Computed values

When the CH2OH adsorbate on the Ir(111) slab with a pre-existing adlayer of 1.9 Cp rings/nm² (1.61 nm² surface supercell) is calculated with RPBE//rev-vdW-DF2 (remark: the same calculation in rev-vdW-DF2 missed its lab check on clean surfaces; the layer has a lower arrangement that the search missed), the E_form (ref. CH4(g), H2O(g), H2(g)) is 1.87 eV.
When the reaction Al(EtCp)(CH3)2* → Al(EtCp)(CH3)* + CH3* on Al/Ru-terminated RuAl(110) is calculated with harmonic transition-state theory on RPBE//rev-vdW-DF2 (remark: an adsorbate's ring lies on the surface, and has nearly left its metal), the base-10 logarithm of the forward reaction rate constant in s⁻¹ at 200 °C is 13.0, the base-10 logarithm of the forward reaction rate constant in s⁻¹ at 300 °C is 13.1, the base-10 logarithm of the forward reaction rate constant in s⁻¹ at 400 °C is 13.1 and the log10(k_rev/s⁻¹) at 300 °C, per site at unit coverages is 10.2.